Computed values

Q: What does r2SCAN+rVV10 with HSE06 band edges give for a ZrS<sub>3</sub>/WSe<sub>2</sub> van der Waals heterostructure?
A: The conduction band offset of the top layer with respect to the bottom layer is -1.062 eV.

Q: What does r2SCAN with HSE06 band edges give for InPb on amorphous ZrO2 (remark: a learned potential made the glass; doubtful)?
A: The p-type Schottky barrier is 3.878 eV.